the third transition state in the aqueous cleavage of the Si-Si bond of SiH(OH)2-SiH3 (a cluster model of silicon) by HF2⁻ with NH4⁺, 3 further explicit waters, etchant at 1 mol/L, its parts already together, associative path; at this point: 3 H transfers
functional: B3LYP-D4/C-PCM
distance between the central Si and the leaving Si: 4.118 Å
magnitude of the imaginary frequency ν‡: 417 cm^-1

second intermediate of Si–Si bond scission in SiH2(SiH3)–SiH3 (Si cluster model) by aqueous HF2⁻, no further explicit waters, etchant at 1 mol/L, associative path; at this point: with the bond broken and a new group on the center
functional: B3LYP-D4/C-PCM
distance between the central Si and the leaving Si: 3.108 Å
new Si–F bond length: 1.675 Å
∠(new ligand–central atom–leaving group): 165 deg

second transition state in the aqueous cleavage of the Si-Si bond of SiF3-SiH2F (a cluster model of silicon) by OH⁻, 3 further explicit waters, etchant at 1 mol/L, associative path; at this point: Si-Si breaks
functional: B3LYP-D4/C-PCM
distance between the central Si and the leaving Si: 3.271 Å
magnitude of the imaginary frequency ν‡: 140 cm^-1

aqueous-phase intermediate of the oxidation of SiH2(SiH3)-SiH3, a silicon cluster model, at its Si-Si bond by the HO2⁻ anion, 1 further explicit water, etchant at 1 mol/L, multistep oxidation; at this point: with the bond whole
functional: B3LYP-D4/C-PCM
distance between the central Si and the leaving Si: 2.370 Å

second transition state in the aqueous cleavage of the Si-Si bond of SiF3-SiH2CH3 (a cluster model of carbon-doped silicon) by HF2⁻, 3 further explicit waters, etchant at 1 mol/L, associative path; at this point: Si-F forms and H transfer
functional: B3LYP-D4/C-PCM
distance between the central Si and the leaving Si: 2.352 Å
magnitude of the imaginary frequency ν‡: 191 cm^-1
Si···F distance for the bond being formed: 2.300 Å
attack angle relative to the bond to the leaving group: 79 deg

the intermediate in the aqueous oxidation of the Si-Si bond of SiF3-Si(SiH3)2GeH3 (a cluster model of SiGe) by peracetic acid, 3 further explicit waters, etchant at 1 mol/L, multistep oxidation; at this point: adduct
functional: B3LYP-D4/C-PCM
distance between the central Si and the leaving Si: 2.362 Å
new Si–O bond length: 1.777 Å
∠(new ligand–central atom–leaving group): 84 deg

transition state in the aqueous cleavage of the Si-Si bond of SiH2(OH)-SiH3 (a cluster model of silicon) by water (helped by H3PO4), 3 further explicit waters, etchant at 1 mol/L, direct path with no adduct; at this point: Si-O forms, Si-Si breaks and 3 H transfers
functional: B3LYP-D4/C-PCM
distance between the central Si and the leaving Si: 3.091 Å
magnitude of the imaginary frequency ν‡: 114 cm^-1
Si···O distance for the bond being formed: 1.695 Å
attack angle relative to the bond to the leaving group: 178 deg

first intermediate in the aqueous oxidation of the Si-Si bond of SiH(OH)2-SiH3 (a cluster model of silicon) by peracetic acid with HF, 3 further explicit waters, etchant at 1 mol/L, its parts already together, multistep oxidation; at this point: adduct
functional: B3LYP-D4/C-PCM
distance between the central Si and the leaving Si: 2.374 Å